{"formula": "Tl₂PbThSe₄", "sg": "P2/m, monoclinic", "xc": "r2SCAN", "r2SCAN gap without the coupling [eV]": 1.37}
{"formula": "PdSe₆Cl₂", "sg": "P2₁/c, monoclinic", "xc": "r2SCAN", "r2SCAN gap without the coupling [eV]": 1.23}
{"formula": "Cd₃AsIBr₂", "sg": "Pm, monoclinic", "xc": "r2SCAN", "r2SCAN gap without the coupling [eV]": 1.29}
{"formula": "SrAcNpN₄", "sg": "I4mm, tetragonal", "xc": "r2SCAN", "r2SCAN gap without the coupling [eV]": 0.64}
{"formula": "Ba₄In₂O₇", "sg": "Cmcm, orthorhombic", "xc": "r2SCAN", "r2SCAN gap without the coupling [eV]": 2.07}
{"formula": "AgGaSnTe₄", "sg": "I4̄, tetragonal", "xc": "r2SCAN", "r2SCAN gap without the coupling [eV]": 0.82}
{"formula": "CaPb₂SnBr₈", "sg": "P2/m, monoclinic", "xc": "r2SCAN", "r2SCAN gap without the coupling [eV]": 2.74}
{"formula": "Pb₇TeO₁₃", "sg": "R3m, rhombohedral", "xc": "r2SCAN", "r2SCAN gap without the coupling [eV]": 1.50}